Computed values

SiO<sub>2</sub>(101) (α-cristobalite, 4.9 single silanols/nm²), band of the bend of OH bonded to Si (mixed with the Si-O stretch of OH bonded to Si; 6 modes per cell) at the reacting site after the step O-H* + MoOCl4 → O-MoOCl3* + HCl, 1.6 nm² cell by DFT (PBEsol) (remark: not checked against measurements; the product may have lower forms; rough, from few k-points) => infrared intensity (per cell, summed over both in-plane directions) 410 km/mol
Si(100)-(2×1), with one NH2 and one H on each dimer, and every NH2 on the same side of the row, band of the antisymmetric N-H stretch of weakly hydrogen-bonded NH2 bonded to Si (one mode per cell) at the reacting site after the step N-H* + SiMe3(NMe2) → N-SiMe3* + HNMe2, 1.2 nm² cell by DFT (PBEsol) (remark: not checked against measurements; the product may have lower forms; rough, from few k-points) => infrared intensity (per cell, summed over both in-plane directions) 68 km/mol
β-Si<sub>3</sub>N<sub>4</sub>(0001) (NH<sub>2</sub>: 6.0 nm⁻², NH: 6.0 nm⁻²), band of the N-H stretch of weakly hydrogen-bonded NH bonded to two Si (2 modes per cell) at the reacting site before the step N-H* + MoCl5 → N-MoCl4* + HCl, 1.5 nm² cell by r2SCAN+rVV10 (remark: not checked against measurements) => infrared intensity (per cell, field normal to the surface) 22 km/mol
(OH + H)/Ge(100)-(2×1) with one pair on every dimer and all pairs oriented alike along the row, band of the skeletal bend at N bonded to two C and Hf (mixed with the skeletal bend at Hf bonded to three N and O; rock of CH3 bonded to C; 2 modes per cell) at the reacting site after the step O-H* + Hf(NEtMe)4 → O-Hf(NEtMe)3* + HNEtMe, 1.3 nm² cell by DFT (PBEsol) (remark: not checked against measurements; the product may have lower forms) => infrared intensity (per cell, field normal to the surface) 3.6 km/mol